First-principles data

Task: estimate the r2SCAN result for RuYAsO [P4/nmm, no. 129].
Answer: volume-specific absorption cross-section σ_abs/V of a small sphere in H₂O (400–700 nm) 13 μm²/μm³ and volume-specific absorption cross-section σ_abs/V of a small sphere in H₂O (700–1350 nm) 3.7 μm²/μm³

Task: estimate the r2SCAN result for Ir2RhCaB2 [Cmmm, no. 65].
Answer: volume-specific absorption cross-section σ_abs/V of a small sphere in H₂O (400–700 nm) 14 μm²/μm³ and volume-specific absorption cross-section σ_abs/V of a small sphere in H₂O (700–1350 nm) 7.6 μm²/μm³

Q: What does r2SCAN+U give for Ba2FeCmO6 [Fm-3m, no. 225]?
A: The volume-specific absorption cross-section σ_abs/V of a small sphere in H₂O (400–700 nm) is 18 μm²/μm³ and the volume-specific absorption cross-section σ_abs/V of a small sphere in H₂O (700–1350 nm) is 18 μm²/μm³.

Task: estimate the r2SCAN result for Zn3RuSc4 [P4/mmm, no. 123].
Answer: volume-specific absorption cross-section σ_abs/V of a small sphere in H₂O (400–700 nm) 16 μm²/μm³ and volume-specific absorption cross-section σ_abs/V of a small sphere in H₂O (700–1350 nm) 7.8 μm²/μm³

Task: estimate the r2SCAN result for CaIn5 [Immm].
Answer: volume-specific absorption cross-section σ_abs/V of a small sphere in H₂O (400–700 nm) 7.4 μm²/μm³ and volume-specific absorption cross-section σ_abs/V of a small sphere in H₂O (700–1350 nm) 1.6 μm²/μm³

Task: estimate the r2SCAN result for ZnCu2Pt [P4/mmm, no. 123].
Answer: volume-specific absorption cross-section σ_abs/V of a small sphere in H₂O (400–700 nm) 19 μm²/μm³ and volume-specific absorption cross-section σ_abs/V of a small sphere in H₂O (700–1350 nm) 4.1 μm²/μm³

Q: What does r2SCAN+rVV10 give for Pt3GaO8 [R-3m]?
A: The volume-specific absorption cross-section σ_abs/V of a small sphere in H₂O (400–700 nm) is 2.6 μm²/μm³ and the volume-specific absorption cross-section σ_abs/V of a small sphere in H₂O (700–1350 nm) is 3.8 μm²/μm³.

Task: estimate the r2SCAN+rVV10 result for Bi4Ag3CaBa2 [P-4m2, no. 115].
Answer: volume-specific absorption cross-section σ_abs/V of a small sphere in H₂O (400–700 nm) 13 μm²/μm³ and volume-specific absorption cross-section σ_abs/V of a small sphere in H₂O (700–1350 nm) 9.4 μm²/μm³

Task: estimate the r2SCAN result for Sn9La2Sr [P4/mmm, no. 123].
Answer: volume-specific absorption cross-section σ_abs/V of a small sphere in H₂O (400–700 nm) 13 μm²/μm³ and volume-specific absorption cross-section σ_abs/V of a small sphere in H₂O (700–1350 nm) 2.4 μm²/μm³

Q: What does r2SCAN give for AgCu3 [Cmcm, no. 63]?
A: The volume-specific absorption cross-section σ_abs/V of a small sphere in H₂O (400–700 nm) is 31 μm²/μm³ and the volume-specific absorption cross-section σ_abs/V of a small sphere in H₂O (700–1350 nm) is 0.79 μm²/μm³.

Q: What does r2SCAN give for Fe3Co5 [Fmmm]?
A: The volume-specific absorption cross-section σ_abs/V of a small sphere in H₂O (400–700 nm) is 14 μm²/μm³ and the volume-specific absorption cross-section σ_abs/V of a small sphere in H₂O (700–1350 nm) is 5.7 μm²/μm³.

Q: What does r2SCAN give for Au3AgCu [C2/m, no. 12]?
A: The volume-specific absorption cross-section σ_abs/V of a small sphere in H₂O (400–700 nm) is 29 μm²/μm³ and the volume-specific absorption cross-section σ_abs/V of a small sphere in H₂O (700–1350 nm) is 1.8 μm²/μm³.